First-principles data

DFT (r2SCAN) run on NiPdSi [P4/nmm] finished: formation energy = -0.65 eV per atom
PET-MAD-S 1.6 (machine-learned potential) run on BaCa2Zn2Cd2 [R-3m] finished: formation energy = -0.25 eV per atom
DFT-LDA run on Cu3Ni3Sn2 [P-6m2, no. 187], superlattice, 1/1 stacking finished: formation energy = -0.11 eV per atom
DFT (r2SCAN) run on Fe2In [P-3m1, no. 164] finished: formation energy = 0.15 eV per atom